* AgBiSCl2 (space group No. 63), (100) surface, 6.0 Å slab: PBE0@PBE electron affinity 3.65 eV
* corundum-type In2O3, (0001) surface, 4.9 Å slab: HSE06@PBE electron affinity 4.17 eV; vs measured: In2O3 (Ia-3): electron affinity 4.5 eV